compound, space group, method, result
high-pressure monoclinic NbS3, -, r2SCAN+rVV10, bulk modulus B0 53 GPa
Zn2SnSb2Te, R3m, r2SCAN+rVV10, shear modulus of elasticity 24 GPa; modulus of elasticity 61 GPa
BeAl2Ge2As4, "P-4, #81", r2SCAN+rVV10, calculated minimum direct band gap 0.66 eV
chalcopyrite-type LiPN2, -, AFQMC on cohesion (with the RPA's size correction), AFQMC atomization energy per atom 4.64 eV per atom; ratio of the correlation contribution to the total cohesive energy 45 %
Ca3AgO4, "Pm-3m, #221", r2SCAN, mass density 4.55 g/cm³; energy relative to competing phases 7 meV/atom; atomization energy per atom 5.03 eV per atom; total DOS at the Fermi energy 0.16 per eV per atom
Ag2ZnRuO4, "C2/c, #15", r2SCAN, average volume per atom 12.7 Å^3/atom
CsCuMgF6, "Cm, #8", r2SCAN+U, magnetization M 0.00 μB per atom
Na4WO5, P-1, r2SCAN, mass density 5.02 g/cm³; energy relative to competing phases -131 meV/atom; atomization energy per atom 4.82 eV per atom
SrZnNiO3, "Pmmm, #47", r2SCAN+U, mass density 5.95 g/cm³; energy relative to competing phases 61 meV/atom
Bi2MnHfS6, "Pmn2_1, #31", r2SCAN+rVV10, largest atomic magnetic moment 4.24 μ_B; magnetisation μ0M 0.00 T; min(E_non-FM) − EFM -16 meV per magnetic atom
ZrNbO4, C2/m, r2SCAN, magnetization M 0.17 μB per atom
LiZnIn3Bi4 (100), "P-43m, #215", r2SCAN+rVV10, surface formation energy 0.52 J/m2